First-principles data

RPBE ΔSCF on r2SCAN+rVV10 geometries run on gaseous tricarbonyl(methylcyclopentadienyl)manganese (Mn(MeCp)(CO)3), C atom (bonded to 3 H and C), isolated molecule (remark: its lab check passed, but lacked some of these elements) finished: vacuum-referenced C 1s core-level binding energy calibrated against one experimental peak = 291.11 eV, ΔEB(C 1s) relative to C bound to 4 H in CH4(g) = 0.27 eV
r2SCAN+rVV10 run on pristine Ru(0001), reaction Ru(chd)(CO)3 → C9H7O3Ru* + H* (by C-H scission; Ru(chd)(CO)3 = tricarbonyl(1,3-cyclohexadiene)ruthenium) at a full inhibitor layer of butanethiol (bound by BuSH → C4H9S* + ½ H2; 5.7 per nm²), 1.57 nm² cell (remark: not checked against measurements; from a constrained structure, not a true saddle) finished: TS energy relative to separated reactants = 5.21 eV, activation energy Ea referenced to the adsorbed state = 5.68 eV, shift of the transition-state energy by the inhibitor, inhibited less uninhibited surface, each at its best site = 8.19 eV
RPBE ΔSCF on r2SCAN+rVV10 geometries run on bare Co(0001) surface, C atom (in C6H5S; bonded to H and 2 C, and to Co of the surface; C-C 1.43 to 1.44 Å, C-surface Co 2.04 Å; one of 2 alike) of reacted PhSH (split into C6H5S (on Co) and H (on Co)), coverage 1.19 per nm² (remark: its lab check passed, but had no case like this; other products may be lower) finished: EB(C 1s) (EF = 0, calibrated to one experimental line) = 284.32 eV
RPBE//rev-vdW-DF2 run on MoF3 adsorbed on Si-terminated tetragonal MoSi2(112) (remark: the same calculation in rev-vdW-DF2 missed its lab check on binding energies) finished: G_ads (harmonic), 10 Pa, 200 °C = -0.92 eV, G_ads (harmonic), 10 Pa, 300 °C = -0.63 eV, G_ads (harmonic), 10 Pa, 400 °C = -0.35 eV
HSE06 ΔSCF on r2SCAN+rVV10 geometries run on bare a-InGaZnO4, surface Zn atom (bonded to 3 O; 1.7 Å below the adsorbate-free surface's top heavy atom) beside intact adsorbed SiMe3(NHSiMe3), coverage 0.86 per nm² (remark: its lab check passed, but had no case like this; one small patch, and a learned potential made the glass; a bond of the surface opens) finished: Zn 2p3/2 core-level shift with respect to the substrate line = 0.89 eV
r2SCAN+rVV10 run on clean Ge-terminated Si(001)-(2×1), reaction As4(g) → As4* (adsorption of a growth species), 2.36 nm² cell (remark: not checked against measurements) finished: Ead (< 0 for a bound adsorbate) = -1.36 eV
HSE06 run on tantalum- and nitrogen-doped tetragonal Hf0.5Zr0.5O2 (space group P42/nmc) with Ta on 3.12% of the cation sites and N on 1.56% of the anion sites, stress-free, one quasi-random Zr16Hf15TaO63N cell (remark: not checked against measurements) finished: mean optical dielectric constant = 4.66
rev-vdW-DF2 run on splitting of chemisorbed SiCl2F into adsorbed SiClF and a chlorine adatom on Si-terminated C54-type TiSi2(111) (remark: this method missed its lab check; the saddle has no imaginary mode on a rigid slab) finished: activation energy (Ea) relative to the adsorbed reactant state = 0.23 eV
r²SCAN run on 4H-SiC (P63mc) with a substitutional Sb concentration of 1.0×10²¹/cm³ (2.08% of Si lattice sites), periodic array of neutral dopants, site beside 4 C (hexagonal), at the undoped r2SCAN lattice, site symmetry 3m (remark: not checked against measurements; another form is close in energy, and other methods may prefer it) finished: mean NN distance dNN of Sb = 2.066 Å, shortest Sb nearest-neighbor distance = 2.064 Å, longest Sb nearest-neighbor bond length = 2.071 Å, Sb offset from the regular lattice position = 0.00 Å, average first-shell distance around the replaced atom in the undoped lattice = 1.888 Å, mean normal strain (εxx + εyy + εzz)/3 on freeing the cell = 0.319 %
ωB97M-V//ωB97X-D3(BJ) run on gas-phase dissociation SiF(OMe)2 → SiF(OMe) + OCH3 (remark: not checked against measurements) finished: BDE at 0 K = 2.57 eV
rev-vdW-DF2 run on reaction Ir(MeCp)(chd)* → Ir(chd)* + (MeCp)* on Ir(111) precovered with 3.7 NH per nm², 1.61 nm² cell, chd: 1,3-cyclohexadiene (remark: this method missed its lab check on clean surfaces' barriers; the search may have missed a lower arrangement of the layer; DFT didn't follow the whole path) finished: activation energy (Ea) relative to the adsorbed reactant state = 1.05 eV
r2SCAN+rVV10 on rescaled rev-vdW-DF2 geometries run on C substituting for one Ni atom at a depth of 4.0 Å in Ni/Si-terminated NiSi(111), axes b < a < c, C relaxes off the site (remark: the same calculation in rev-vdW-DF2 missed its lab check on pure metals) finished: substitution energy with C referenced to gas-phase CH4 minus 2 H2 and Ni to ferromagnetic bulk Ni = 4.20 eV
RPBE//rev-vdW-DF2 run on surface reaction Al(N(CH3)2)3(ads) + ScCl3(ads) → Al(N(CH3)2)3Cl(ads) + ScCl2(ads) on Al/Sc-terminated Al3Sc(111) finished: energy barrier measured from the isolated adsorbed reactants = 1.37 eV
r²SCAN run on ZrN [Fm-3m, #225], vacancy-assisted Ni migration, on Zr's site, paired with a vacancy of Zr (remark: not checked against measurements) finished: solute–vacancy binding enthalpy at 0 K (positive when the pair is bound) = 0.01 eV
RPBE//rev-vdW-DF2 run on MoO(NH2)Cl4* + H* → MoO(NH2)Cl3* + HCl* on the Mo/N-terminated β-Mo2N(001) surface (remark: this method puts whole depositions too far uphill) finished: reaction energy at infinite separation of the adsorbed species = -1.24 eV
r2SCAN+rVV10 run on methylated amorphous SiO2 (a model of SiOCH), with 2.8 Si-CH3 and 1.4 OH per nm², reaction O-H* + Ru(EtCp)(NC4H4) → O-Ru(EtCp)* + pyrrole (Ru(EtCp)(NC4H4) = (ethylcyclopentadienyl)(pyrrolyl)ruthenium), 1.45 nm² cell (remark: one patch of a glass that a learned potential made; the slab may have a lower form) finished: H–N separation at the saddle point for the bond that forms = 1.06 Å, Ru–O separation at the saddle point for the bond that forms = 2.59 Å, dTS(O–H) of the bond cleaved in the reaction = 1.63 Å, dTS(Ru–N) of the bond cleaved in the reaction = 2.57 Å, smallest of the 4 scissile ruthenium–carbon bond distances at the transition state = 2.20 Å, longest of the 4 scissile Ru–C bond lengths in the TS geometry = 2.40 Å